Task: estimate the r2SCAN meta-GGA result for W substituting for Zr (WZr) in HfZrN2 in P-6m2 (1 in 9).
Answer: lattice constant a 3.144 Å, lattice constant c 5.469 Å, mean distance from the doped site to its 6 nearest neighbours 2.216 Å and change in volume per atom -1.128 %

Task: estimate the HSE06 hybrid DFT result for BaSrCa2Cu2N2 in Amm2.
Answer: energy of mixing from SrCaCuN and BaCaCuN in the Cmcm structure 0.932 meV/atom

Task: estimate the r2SCAN meta-GGA result for the (110) face of CoPt2 in I41/amd (4.0 Å film).
Answer: magnetic moment 1.05 μB per atom

Task: estimate the DFT-LDA result for Hg2Ge2P3As in C2.
Answer: volume 22.5 Å³ per atom

Task: estimate the HSE06 hybrid DFT result for a neutral Sb-on-Pd antisite (5-fold site) in Sr2CaPd3Sb4 in P-4m2 (30-atom cell, from the pure elements) (remark: doubtful: it includes the strain energy of another functional's geometry).
Answer: formation energy 2.36 eV

Q: What does SG4 give for Sn substituting for Al (SnAl) (site 2 of 4) in BaCa3Al8 in Cm (1 in 24) (remark: doubtful: it includes the strain energy of another functional's geometry)?
A: The substitution energy is -0.45 eV.

Q: What does HSE06 hybrid DFT give for Pt substituting for Cu in Ni3Cu2Ga in P-3m1 (1 in 12)?
A: The density of states within about 0.4 eV of the Fermi level is 0.284 states/eV per atom.

Task: estimate the EAM (force field) result for the (110) surface of L10 CoNi in P4/mmm (5.1 Å film).
Answer: surface energy 2.82 J/m²